Computed values

With r²SCAN+rVV10, we obtain for Hf2Te (P4/nmm) a pressure coefficient of the highest zone-center phonon frequency of 2.75 cm⁻¹ per GPa, a mode Grüneisen parameter of the highest-frequency zone-center phonon of 0.63, a Raman pressure coefficient ∂ω/∂p (highest-frequency Raman line) of 2.75 cm⁻¹ per GPa, a min. mode Gruneisen parameter at Γ (wavenumbers over 50 cm⁻¹) of -0.78, a bulk modulus from hydrostatic compression of 39 GPa and a highest zone-centre vibrational wavenumber excluding the longitudinal-optical (LO) shift of 168 cm^-1.